Formula, Symmetry, System, Method, Remark, Result
zinc-blende ZnS, -, "sulfur-on-zinc antisite (S(Zn)), defect charge of +2", DFT (r2SCAN), -, "net atomic charge from Bader analysis for one S atom 0.8 Å from the center of the defect -0.05 e; net atomic charge from Bader analysis for one S atom 1.5 Å from the center of the defect 0.08 e; net atomic charge from Bader analysis for one S atom 2.9 Å from the center of the defect -0.53 e; Bader charge of one S atom 3.1 Å from the defect center (lower value of the 2 types at that distance) -0.80 e; Bader charge of one S atom 3.1 Å from the defect center (higher value of the 2 types at that distance) -0.71 e; Zn Bader charge (mean of 2 atoms, 3.6 Å from defect centre) 0.92 e"
2H-MoS₂, -, "carbon substitutional on sulfur paired with a titanium substitutional on molybdenum (C(S)–Ti(Mo)), polytype 2H, measured unit-cell dimensions, charge q = 0", DFT (r2SCAN), -, "net atomic charge from Bader analysis for one S atom 2.3 Å from the center of the defect -0.45 e; Mo Bader charge (mean of 2 atoms, 2.4 Å from defect centre) 1.33 e; S Bader charge (mean of 2 atoms, 2.8 Å from defect centre) -0.73 e; S Bader charge (mean of 2 atoms, 3.3 Å from defect centre) -0.65 e; net atomic charge from Bader analysis for one Mo atom 3.5 Å from the center of the defect 1.27 e; S Bader charge (mean of 2 atoms, 3.5 Å from defect centre) -0.72 e"
clean Pt(111), -, "S atom (bonded to H and C, and to Pt of the surface) of intact adsorbed EtSH, surface concentration Γ = 0.94 nm⁻²", r²SCAN on r²SCAN+rVV10 geometries, -, "atoms-in-molecules (AIM) charge on S in the ground state 0.19 e; QTAIM charge of S in the presence of the core hole, including the hole's charge -0.05 e; number of electrons gained by the adsorbate on core-hole formation from Bader analysis, which overestimates the charge transfer 0.69"
pristine (-111) facet of m-HfO₂, -, "S atom (in F3S; bonded to 3 F, and to O of the surface) of reacted SF4 (split into F3S (on Hf and O) and F (on Hf)), surface concentration Γ = 0.76 nm⁻²", r²SCAN on r²SCAN+rVV10 geometries, other products may be lower, atoms-in-molecules (AIM) charge on S in the ground state 2.47 e
"bare θ-TaN(0001), ending in Ta", -, "S atom (bonded to 3 Ta of the surface) of reacted EtSH (split into C2H5 (on Ta), S (on Ta) and H (on Ta)), surface concentration Γ = 1.12 nm⁻²", r²SCAN on r²SCAN+rVV10 geometries, "the surface is metastable, as it has a lower form; other products may be lower", "atoms-in-molecules (AIM) charge on S in the ground state -0.98 e; QTAIM charge of S in the presence of the core hole, including the hole's charge -0.70 e; number of electrons gained by the adsorbate on core-hole formation from Bader analysis, which overestimates the charge transfer 0.74"
tungstenite (WS₂), "P6₃/mmc, No. 194", "chlorine substitutional on sulfur paired with a niobium substitutional on tungsten (Cl(S)–Nb(W)), 2H polytype, at the measured lattice, charge 0, atom: S with 2 W at 2.40 Å and 1 Nb at 2.44 Å, 2.4 Å from the defect", DFT (r2SCAN), -, QTAIM atomic charge of S in the ground state -0.74 e; S Bader charge variation ΔQ with respect to the perfect lattice -0.06 e
Ir, "Fm-3m, No. 225", "off-center substitutional S on the Ir site, supercell, N_sites = 108", DFT (r2SCAN), -, QTAIM atomic charge q(S) -0.17 e; closest S-Ir contact 2.36 angstrom; off-centre shift of sulfur relative to its lattice site 0.60 angstrom; nearest-neighbour coordination of sulfur 4; relaxation volume 2.2 Å3; algebraically smallest principal value of the double-force tensor 4.5 eV
low-cristobalite SiO₂ (101) facet carrying trimethylsilyloxy groups at 2.4/nm² and OH at 2.4/nm², -, "S atom (in O2S; bonded to 2 O, and to C of the surface) of reacted SO2 (turned into CH3O2S (with CH3 from the slab, on Si)), surface concentration Γ = 0.61 nm⁻²", r²SCAN on r²SCAN+rVV10 geometries, one of several forms of this termination; other products may be lower, "atoms-in-molecules (AIM) charge on S in the ground state 1.89 e; QTAIM charge of S in the presence of the core hole, including the hole's charge 1.46 e; number of electrons gained by the adsorbate on core-hole formation from Bader analysis, which overestimates the charge transfer 0.56"